First-principles data

According to r²SCAN+rVV10, bis(tert-butylimido)bis(dimethylamido)molybdenum adsorbed on hydroxylated m-ZrO₂(-111) slab carrying 4.5 bridging OH per nm² (1.33 nm² of surface per supercell) (remark: includes a rearrangement of the surface) has a shortest distance from the molecule's N to the surface's Zr of 2.40 Å, a shortest distance from the molecule's Mo to the surface's O of 2.29 Å, a shortest distance from the molecule's N to the surface's H of 1.72 Å, an elongation of the molecule's most stretched Mo-N bond on adsorption of 11 % and a net Bader charge of the adsorbed molecule of 0.06 e.